First-principles data

Rh2CoGe in I4/mmm, No. 139 by DFT-PBEsol -> incompressibility 236 GPa
Nb6CuAsP in P-6, No. 174, +2.4% biaxial strain in (0001), no Poisson relaxation by hybrid DFT (HSE06) -> D(E) averaged from about 0.2 eV below to about 0.2 eV above EF 0.630 states/eV per atom, energy difference ΔE with respect to the unstrained lattice 21.27 meV per atom, avg. in-plane stress (+ = tension) 8.618 GPa
NiAu5Ag2 in I4/mmm, No. 139 by vdW-DF-C09 -> calculated energy gap 0.00 eV
Sn6H16O4P2 in P-1, No. 2, +1.5% biaxial strain in (100), no Poisson relaxation by optB88-vdW -> directional harmonic mean hole mass ⟨1/mh*⟩⁻¹ 1.450 m_e
AuPd3 in Cmmm, No. 65 by hybrid DFT (HSE06) (remark: doubtful: it relaxed to a cell whose proportions differ from the given one's by over 8%) -> D(E) averaged from about 0.2 eV below to about 0.2 eV above EF 0.936 states/eV per atom, mean Fermi speed 3.547 10⁵ m/s
HfZrTiSe6 in P312, No. 149, +1.5% biaxial strain in (0001), no Poisson relaxation by HSE06+D3 -> avg. NN distance rNN 2.600 Å, shortest Zr–neighbor distance in the first coordination shell 2.684 Å, longest center-to-vertex distance in the Zr coordination polyhedron 2.684 Å
VMn3Se6 in R-3, -0.8% biaxial strain in the (0001) plane by DFT (r2SCAN) -> lattice parameter a 6.391 Å, c-axis lattice parameter 17.59 Å, density ρ 5.521 g/cm^3, avg. NN distance rNN 2.548 Å, shortest Se–neighbor distance in the first coordination shell 2.543 Å, longest center-to-vertex distance in the Se coordination polyhedron 2.623 Å
MnPt7 in I4/mmm, No. 139, [001] axis strained uniaxially by +0.75% by PBEsol+DMFT -> largest long-lived d-shell local moment in the paramagnetic state 4.160 μ_B, maximum instantaneous local moment of a d shell 4.240 μ_B
Mo2Ga2C in P63/mmc, +1.6% uniaxial strain along [0001] by WC -> D(E) averaged from about 0.2 eV below to about 0.2 eV above EF 0.410 states/eV per atom
MgSe2 in C2/c, No. 15 by DFT-PBEsol -> ΔHf -0.73 eV per atom
MnNi7 in R-3m, No. 166 by PET-OMat-S (machine-learned potential) -> atomic volume 11.0 Å^3/atom
CsO3Cl in R3m, No. 160 by HSE06@PBE -> calculated energy gap 6.87 eV